DFT results

At the vdW-DF2 level, adsorbed TiI₄ on bare Cu(111) (molecular adsorption, coverage 1.14 nm⁻²) (remark: the same calculation in r2SCAN+rVV10 missed its lab check) shows an E_ad (negative values indicate attraction to the surface) of -0.75 eV.

At the ωB97X-D3(BJ) level, the reaction of MoCl₅ with CH₃OH to form Mo(CH₃O)Cl₄ and HCl in the gas phase shows a new Mo–O bond length in the first product of 1.76 Å, a Mayer bond order of the first product's new molybdenum–oxygen bond of 1.16, a Mo Hirshfeld charge (first product) of 0.72 e, a H-Cl distance (new bond, second product) of 1.28 Å and a MBO(H–Cl) for the new bond in the second product of 0.99.

According to scalar-relativistic r²SCAN, a pair of neutral H and Pt atoms in vacuum (for the lowest-energy unrestricted determinant found) has a ⟨S²⟩ value at R = 0.7 Å of 0.75, a ⟨S²⟩ value at R = 0.8 Å of 0.75, a ⟨S²⟩ value at R = 0.9 Å of 0.75, a ⟨S²⟩ value at R = 1 Å of 0.75, a ⟨S²⟩ value at R = 1.1 Å of 0.75 and a ⟨S²⟩ value at R = 1.2 Å of 0.75.

According to ωB97M(2) with measured sublimation enthalpies and rev-vdW-DF2's formation energy of the solid, the reaction Ni(CO)4(g) + 2 SiH3N(CH3)2(g) → NiSi2(s) + 2 HN(CH3)2(g) + 4 CO(g) + 2 H2(g) (remark: the same calculation in ωB97M-V missed its lab check) has a Δ_rH(298 K) of 3.27 eV.

According to r²SCAN with a full core hole, an O atom (neighbours Ga at 1.85 Å (which has 4 O), Zn at 2.05 Å (5 O), In at 2.17 Å (5 O), In at 2.42 Å (5 O)) in amorphous InGaZnO4 (defect-free, quenched sample 6, 1 eV broadening, energy scale calibrated to ZnO's measured peak) (remark: such values missed their lab check; a learned potential made the glass) has an O K-edge XANES onset energy at σ = 0.25 Mb of 531.97 eV, a centre of gravity of the oxygen K-edge X-ray absorption spectrum over 528–548 eV of 538.43 eV, an E_peak (O K-edge XAS, peak 1 of 4) of 533.6 eV, an absorption peak position E_peak at the O K edge (peak 2 of 4) of 535.5 eV, a hν at O K-edge XAS peak 3 of 4 of 540.1 eV and an O K-edge XAS peak position (4th of 4 peaks) of 541.9 eV.

At the scalar-relativistic r²SCAN level, a pair of neutral Se and I atoms in vacuum (energetically lowest electronic state obtained) shows a HOMO level at 0.7 Å separation of -3.06 eV, a HOMO level at 0.8 Å separation of -2.90 eV, a HOMO level at 0.9 Å separation of -3.00 eV, a HOMO level at 1 Å separation of -3.17 eV, a HOMO level at 1.1 Å separation of -3.32 eV and a HOMO level at 1.2 Å separation of -3.47 eV.

According to RPBE//r²SCAN+rVV10, the etch step *Au + *F → AuF(g) (the Au is an adatom, and takes F from the terrace) on Au(111) with 0.9 F per nm² on its terrace (1.16 nm² cell) (remark: not checked against measurements; a higher saddle may lie on the way) has an activation energy barrier of 0.00 eV, an E_a,rev (from the adsorbed products) of 0.17 eV and a largest cumulative energy rise from any state to a later one on the reaction and desorption pathway of 1.33 eV.

According to HSE06 ΔSCF on r²SCAN geometries, an O atom (neighbours Ga at 1.87 Å (which has 4 O), Ga at 1.88 Å (4 O), In at 2.15 Å (5 O); 1.97 Å from the defect) at an O vacancy (charge 0; the missing O was bonded to 3 In and 1 Ga; nearest metals In at 1.7 Å, In at 2.0 Å, Ga at 2.2 Å, In at 2.7 Å and Ga at 3.3 Å) in a-In-Ga-O (cation ratio In:Ga = 2:1) (remark: not checked against measurements; a learned potential made the glass; includes a lasting rearrangement of the glass) has an O 1s binding energy relative to the average for oxygen in the defect-free film of 0.89 eV.

At the DFT-HSE06 level, silicon dangling bond backed by one germanium, one oxygen and one silicon atom near the interface of HfO₂/SiO₂ on Si₀.₅Ge₀.₅(001) strained to the silicon lattice (0.6 Å into the Si₀.₅Ge₀.₅ from interface 1, its upper (001) face against SiO₂) (remark: one site in one model) shows a total spin magnetization in charge state -1 of 0.00 μ_B, a length of the shortest bond formed by the Si atom, with O, charge state -1 of 1.743 Å and an atomic charge of Si in the intrinsic atomic orbital basis, charge state -1 of 0.20 e.

At the DD-r²SCAN level, a vacancy on the gallium sublattice (VGa) in Ga1 N1 (net spin moment: 1 μB for charge -2, 0 μB for charge -3) (remark: such values missed their lab check) shows an emission FWHM at 0 K for hole capture in charge state -3 of 0.39 eV.

According to DFT-r2SCAN, a Zn atom (bonded to 5 O at 2.03 to 2.09 Å) in a-Ga-Zn-O (cation ratio Ga:Zn = 1:5) (pristine structure from quench run 2) (remark: such values missed their lab check; a learned potential made the glass; the sign means little, as η is near 1) has a ⁶⁷Zn quadrupole coupling constant (C_Q) of 10.6 MHz and an electric-field-gradient (EFG) asymmetry η of 0.91.

At the ωB97M-V//ωB97X-D3(BJ) level, the gas-phase dissociation NiCl2(OMe2)⁺ → NiCl(OMe2)⁺ + Cl (remark: not checked against measurements; a ground state's spin is unsure; spin-contaminated) shows a 0 K dissociation energy of 1.21 eV.